DFT results

At the r2SCAN+rVV10 level, ZrCl$_4$ adsorbed on Ge(111)-(1×1)-Cl with monolayer Cl termination of the top Ge atoms (not dissociated, surface concentration 0.80E14 cm-2) shows a closest-contact distance between adsorbate Zr and surface Cl atoms not bonded to each other of 4.35 Å and a maximum adsorption-induced Zr–Cl bond length change of 0.002 Å.